Calculated properties

monoclinic ZnGaInO<sub>4</sub> [P2/m], complex formed by a N-for-O substitution and a N-for-O substitution, Ga and Zn ordered in rows, charge +1, spin 1/2, on the O site with 2 Ga and 2 Zn at a mean 1.99 Å and the O site with 2 Ga and 2 Zn at a mean 1.99 Å, about C2h symmetry by PBEsol on HSE06 geometries -> net spin on all the Ga atoms 0.01 electrons, net spin on all the In atoms 0.00 electrons, net spin on all the N atoms 0.76 electrons, net spin on all the O atoms 0.11 electrons, net spin on all the Zn atoms 0.12 electrons
β-Ga<sub>2</sub>O<sub>3</sub> [C2/m], complex formed by a Zn-for-Ga substitution and a Mg-for-Ga substitution, charge 0, spin 1, on the Ga site with 4 O at a mean 1.84 Å and the Ga site with 6 O at a mean 2.00 Å, about C1 symmetry by DD-PBE0 on HSE06 geometries (remark: the ground state is unsure) -> net spin on all the Ga atoms -0.04 electrons, net spin on all the Mg atoms 0.00 electrons, net spin on all the O atoms 2.03 electrons, net spin on all the Zn atoms 0.01 electrons
zinc-blende GaP [F-43m], Zr on Ga's site, charge -1, spin 1, about Td symmetry by HSE06 -> net spin on all the Ga atoms 0.37 electrons, net spin on all the P atoms 0.49 electrons, net spin on all the Zr atoms 1.14 electrons
GaN, complex formed by the Li interstitial and a Li-for-Ga substitution, charge +1, spin 1, about Cs symmetry by HSE06 -> net spin on all the Ga atoms -0.04 electrons, net spin on all the Li atoms 0.07 electrons, net spin on all the N atoms 1.97 electrons